Relaxed structures from a DFT study of RuCp2 adsorbed on GaAs(100)-(2×2), ending in As-S pairs

They can include metastable forms and reference structures, such as a clean host or a free molecule. Learned potentials proposed many of the starting structures, and made any amorphous part.

A slab (As36C10Ga32H14RuS4), relaxed in r2SCAN+rVV10 with the first 36 atoms held:
97
Lattice="11.2952 0 0 0 11.2952 0 0 0 34" pbc="T T F"
H 3.928 4 5
H 10.191 4.471 5
H 9.575 9.648 5
H 4.544 10.119 5
As 6.583 0.917 6.046
As 1.889 1.906 6.046
As 0.935 6.565 6.046
As 7.536 7.554 6.046
As 3.643 3.648 6.442
As 10.476 4.823 6.442
As 9.291 9.296 6.442
As 4.828 10.471 6.442
Ga 2.82 0.202 7.57
Ga 5.652 2.622 7.57
Ga 0.201 2.829 7.589
Ga 2.623 5.642 7.589
Ga 8.467 5.849 7.57
Ga 0.004 8.27 7.57
Ga 5.848 8.477 7.589
Ga 8.271 11.29 7.589
As 9.883 1.412 8.9
As 7.059 4.236 8.859
As 4.236 7.059 8.9
As 1.412 9.883 8.859
As 4.236 1.412 9.121
As 9.883 7.059 9.121
As 1.412 4.236 9.159
As 7.059 9.883 9.159
Ga 0 0 10.432
Ga 5.648 0 10.432
Ga 2.824 2.824 10.432
Ga 8.471 2.824 10.432
Ga 0 5.648 10.432
Ga 5.648 5.648 10.432
Ga 2.824 8.471 10.432
Ga 8.471 8.471 10.432
As 1.455 1.36 11.845
As 7.016 1.464 11.846
As 4.302 4.178 11.842
As 9.818 4.293 11.843
As 7.104 7.006 11.845
As 1.368 7.112 11.846
As 9.949 9.825 11.842
As 4.17 9.941 11.843
Ga 11.271 2.824 13.087
Ga 2.849 5.648 13.086
Ga 5.624 8.47 13.086
Ga 8.494 11.292 13.086
Ga 5.664 2.836 13.425
Ga 8.456 5.635 13.427
Ga 0.013 8.481 13.425
Ga 2.807 11.284 13.425
As 9.881 1.41 14.427
As 1.413 4.237 14.392
As 4.238 7.058 14.428
As 7.06 9.88 14.394
As 4.235 1.414 14.903
As 7.06 4.236 14.945
As 9.882 7.058 14.909
As 1.408 9.882 14.94
Ga 2.594 2.939 16.05
Ga 5.873 11.18 16.047
Ga 11.179 0.228 16.076
Ga 8.584 2.587 16.079
Ga 0.235 5.533 16.053
Ga 5.538 5.885 16.084
Ga 2.936 8.244 16.073
Ga 8.232 8.579 16.059
S 10.437 3.689 17.221
S 3.689 4.776 17.224
S 4.769 9.356 17.207
S 9.332 10.419 17.224
As 7.678 0.769 17.578
As 0.791 2.044 17.572
As 2.039 6.426 17.578
As 6.428 7.7 17.598
H 7.087 4.333 18.229
H 9.768 7.018 18.227
C 7.14 4.35 19.309
C 9.753 6.966 19.307
H 8.754 2.86 19.757
H 11.245 5.353 19.754
H 5.561 5.838 19.873
H 8.265 8.544 19.873
C 8.017 3.561 20.116
C 10.544 6.09 20.114
C 6.332 5.147 20.178
C 8.957 7.774 20.177
Ru 8.443 5.662 20.476
C 7.747 3.869 21.483
C 6.709 4.849 21.521
C 10.237 6.36 21.481
C 9.255 7.397 21.52
H 8.244 3.436 22.338
H 10.67 5.864 22.335
H 6.28 5.286 22.409
H 8.818 7.826 22.408

A slab (As36C10Ga32H14RuS4), relaxed in r2SCAN+rVV10 with the first 36 atoms held:
97
Lattice="11.2952 0 0 0 11.2952 0 0 0 34" pbc="T T F"
H 3.928 4 5
H 10.191 4.471 5
H 9.575 9.648 5
H 4.544 10.119 5
As 6.583 0.917 6.046
As 1.889 1.906 6.046
As 0.935 6.565 6.046
As 7.536 7.554 6.046
As 3.643 3.648 6.442
As 10.476 4.823 6.442
As 9.291 9.296 6.442
As 4.828 10.471 6.442
Ga 2.82 0.202 7.57
Ga 5.652 2.622 7.57
Ga 0.201 2.829 7.589
Ga 2.623 5.642 7.589
Ga 8.467 5.849 7.57
Ga 0.004 8.27 7.57
Ga 5.848 8.477 7.589
Ga 8.271 11.29 7.589
As 9.883 1.412 8.9
As 7.059 4.236 8.859
As 4.236 7.059 8.9
As 1.412 9.883 8.859
As 4.236 1.412 9.121
As 9.883 7.059 9.121
As 1.412 4.236 9.159
As 7.059 9.883 9.159
Ga 0 0 10.432
Ga 5.648 0 10.432
Ga 2.824 2.824 10.432
Ga 8.471 2.824 10.432
Ga 0 5.648 10.432
Ga 5.648 5.648 10.432
Ga 2.824 8.471 10.432
Ga 8.471 8.471 10.432
As 1.456 1.36 11.843
As 7.015 1.465 11.846
As 4.304 4.179 11.841
As 9.815 4.296 11.845
As 7.102 7.008 11.847
As 1.369 7.111 11.846
As 9.947 9.824 11.839
As 4.172 9.94 11.845
Ga 11.271 2.824 13.083
Ga 2.856 5.652 13.084
Ga 5.625 8.471 13.093
Ga 8.489 11.288 13.083
Ga 5.668 2.844 13.427
Ga 8.452 5.639 13.432
Ga 0.007 8.479 13.421
Ga 2.808 11.286 13.423
As 9.881 1.405 14.417
As 1.418 4.236 14.384
As 4.243 7.055 14.436
As 7.065 9.877 14.402
As 4.239 1.42 14.898
As 9.875 7.065 14.914
As 1.402 9.881 14.93
As 7.055 4.245 14.957
Ga 2.599 2.943 16.044
Ga 0.235 5.53 16.038
Ga 5.871 11.186 16.042
Ga 11.176 0.223 16.066
Ga 8.586 2.585 16.064
Ga 5.54 5.901 16.114
Ga 2.93 8.25 16.063
Ga 8.222 8.58 16.087
S 10.453 3.672 17.197
S 3.675 4.784 17.238
S 4.74 9.384 17.197
S 9.332 10.43 17.237
As 7.676 0.782 17.574
As 0.801 2.033 17.556
As 2.023 6.436 17.572
As 6.402 7.738 17.626
H 9.834 6.697 18.157
H 7.979 4.74 18.46
C 9.135 6.6 18.975
C 8.15 5.568 19.132
H 0.86 4.498 19.852
C 9.036 7.479 20.098
H 10.236 2.671 20.338
H 9.631 8.364 20.262
C 7.453 5.812 20.357
C 0.205 4.479 20.71
H 6.643 5.217 20.751
Ru 9.562 5.476 20.783
C 7.997 6.992 20.948
C 10.484 3.511 20.97
C 0.202 5.423 21.781
H 0.856 6.276 21.875
H 7.675 7.442 21.873
C 9.853 3.854 22.204
H 9.046 3.314 22.674
C 10.478 5.037 22.706
H 10.229 5.548 23.623

A slab (As36C10Ga32H14RuS4), relaxed in r2SCAN+rVV10 with the first 36 atoms held:
97
Lattice="11.2952 0 0 0 11.2952 0 0 0 34" pbc="T T F"
H 3.928 4 5
H 10.191 4.471 5
H 9.575 9.648 5
H 4.544 10.119 5
As 6.583 0.917 6.046
As 1.889 1.906 6.046
As 0.935 6.565 6.046
As 7.536 7.554 6.046
As 3.643 3.648 6.442
As 10.476 4.823 6.442
As 9.291 9.296 6.442
As 4.828 10.471 6.442
Ga 2.82 0.202 7.57
Ga 5.652 2.622 7.57
Ga 0.201 2.829 7.589
Ga 2.623 5.642 7.589
Ga 8.467 5.849 7.57
Ga 0.004 8.27 7.57
Ga 5.848 8.477 7.589
Ga 8.271 11.29 7.589
As 9.883 1.412 8.9
As 7.059 4.236 8.859
As 4.236 7.059 8.9
As 1.412 9.883 8.859
As 4.236 1.412 9.121
As 9.883 7.059 9.121
As 1.412 4.236 9.159
As 7.059 9.883 9.159
Ga 0 0 10.432
Ga 5.648 0 10.432
Ga 2.824 2.824 10.432
Ga 8.471 2.824 10.432
Ga 0 5.648 10.432
Ga 5.648 5.648 10.432
Ga 2.824 8.471 10.432
Ga 8.471 8.471 10.432
As 1.456 1.36 11.843
As 7.015 1.465 11.846
As 4.304 4.179 11.84
As 9.815 4.296 11.845
As 7.102 7.008 11.847
As 1.369 7.111 11.846
As 9.947 9.824 11.839
As 4.171 9.94 11.845
Ga 11.271 2.823 13.083
Ga 2.856 5.652 13.084
Ga 5.624 8.471 13.093
Ga 8.489 11.287 13.083
Ga 5.667 2.843 13.426
Ga 8.452 5.639 13.432
Ga 0.007 8.478 13.422
Ga 2.807 11.285 13.424
As 9.88 1.404 14.416
As 1.419 4.235 14.383
As 4.243 7.053 14.436
As 7.065 9.877 14.402
As 4.239 1.42 14.898
As 9.875 7.064 14.915
As 1.403 9.88 14.931
As 7.055 4.244 14.956
Ga 2.599 2.942 16.044
Ga 0.237 5.529 16.036
Ga 5.871 11.185 16.043
Ga 11.176 0.223 16.066
Ga 8.586 2.585 16.064
Ga 5.54 5.899 16.114
Ga 2.93 8.248 16.064
Ga 8.222 8.58 16.088
S 10.452 3.672 17.196
S 3.676 4.782 17.238
S 4.74 9.383 17.197
S 9.33 10.432 17.238
As 7.675 0.784 17.575
As 0.8 2.033 17.554
As 2.024 6.433 17.572
As 6.402 7.735 17.626
H 9.738 6.574 18.154
H 7.858 4.645 18.48
C 9.041 6.495 18.976
C 8.044 5.475 19.147
H 0.788 4.447 19.885
C 8.961 7.382 20.094
H 9.569 8.26 20.248
H 10.172 2.591 20.291
C 7.356 5.738 20.373
C 0.117 4.402 20.73
H 6.542 5.156 20.776
Ru 9.463 5.378 20.789
C 10.401 3.418 20.947
C 7.92 6.915 20.952
C 0.084 5.319 21.823
H 7.609 7.376 21.876
H 0.728 6.176 21.95
C 9.743 3.725 22.177
H 8.932 3.167 22.618
C 10.346 4.902 22.719
H 10.073 5.388 23.642

A slab (As36C10Ga32H14RuS4), relaxed in r2SCAN+rVV10 with the first 36 atoms held:
97
Lattice="11.2952 0 0 0 11.2952 0 0 0 34" pbc="T T F"
H 3.928 4 5
H 10.191 4.471 5
H 9.575 9.648 5
H 4.544 10.119 5
As 6.583 0.917 6.046
As 1.889 1.906 6.046
As 0.935 6.565 6.046
As 7.536 7.554 6.046
As 3.643 3.648 6.442
As 10.476 4.823 6.442
As 9.291 9.296 6.442
As 4.828 10.471 6.442
Ga 2.82 0.202 7.57
Ga 5.652 2.622 7.57
Ga 0.201 2.829 7.589
Ga 2.623 5.642 7.589
Ga 8.467 5.849 7.57
Ga 0.004 8.27 7.57
Ga 5.848 8.477 7.589
Ga 8.271 11.29 7.589
As 9.883 1.412 8.9
As 7.059 4.236 8.859
As 4.236 7.059 8.9
As 1.412 9.883 8.859
As 4.236 1.412 9.121
As 9.883 7.059 9.121
As 1.412 4.236 9.159
As 7.059 9.883 9.159
Ga 0 0 10.432
Ga 5.648 0 10.432
Ga 2.824 2.824 10.432
Ga 8.471 2.824 10.432
Ga 0 5.648 10.432
Ga 5.648 5.648 10.432
Ga 2.824 8.471 10.432
Ga 8.471 8.471 10.432
As 1.46 1.355 11.844
As 7.021 1.445 11.833
As 4.286 4.209 11.849
As 9.822 4.289 11.835
As 1.386 7.106 11.834
As 9.918 9.841 11.848
As 7.109 7.002 11.856
As 4.181 9.93 11.852
Ga 11.274 2.822 13.073
Ga 2.882 5.709 13.139
Ga 5.635 8.461 13.114
Ga 8.434 11.261 13.138
Ga 5.657 2.821 13.364
Ga 8.472 5.619 13.425
Ga 0.027 8.489 13.364
Ga 2.809 11.282 13.429
As 9.866 1.415 14.417
As 1.41 4.254 14.382
As 4.255 7.115 14.533
As 7.005 9.864 14.501
As 4.272 1.425 14.857
As 7.058 4.175 14.891
As 9.94 7.06 14.856
As 1.396 9.845 14.893
Ga 11.169 0.166 15.987
Ga 2.657 2.951 15.961
Ga 0.318 5.606 16.043
Ga 8.514 2.506 16.071
Ga 5.605 5.837 16.075
Ga 8.282 8.515 16.052
Ga 3.012 8.407 16.189
Ga 5.713 11.107 16.165
H 8.711 5.416 16.957
S 3.7 4.77 17.227
S 9.341 10.41 17.229
S 10.519 3.609 17.306
As 0.917 1.919 17.421
S 4.354 9.776 17.417
As 7.654 0.729 17.591
As 2.082 6.454 17.588
As 6.926 7.205 17.645
C 8.375 5.757 17.934
H 7.113 3.943 18.537
H 10.187 7.022 18.531
C 7.827 4.7 18.837
C 9.434 6.305 18.833
Ru 9.907 4.24 19.721
H 10.809 1.439 19.768
H 1.418 3.367 19.75
C 7.985 5.134 20.167
C 9.001 6.151 20.165
C 10.811 2.332 20.373
C 0.531 3.36 20.363
H 7.452 4.768 21.031
H 9.365 6.689 21.027
C 9.814 2.705 21.298
C 0.155 4.36 21.284
H 8.917 2.149 21.521
H 0.703 5.265 21.494
C 10.194 3.971 21.854
H 9.631 4.532 22.585
